Calculated properties

Formula & Case & Theory & Result \\
\hline
an isolated pair of neutral Ar and Sn atoms & lowest electronic state found, positive if the Sn end is positive & scalar-relativistic r2SCAN & electric dipole moment μ(r = 1.2 Å) -4.45 D; electric dipole moment μ(r = 1.3 Å) -4.86 D; electric dipole moment μ(r = 1.4 Å) -5.03 D; electric dipole moment μ(r = 1.5 Å) -5.02 D; electric dipole moment μ(r = 1.6 Å) -4.89 D; electric dipole moment μ(r = 1.8 Å) -4.37 D \\
gaseous SnCl3(dmae) & name: trichloro(2-dimethylaminoethoxo)tin & ωB97M-V without VV10//ωB97X-D3(BJ) & dipole moment μ 7.51 D \\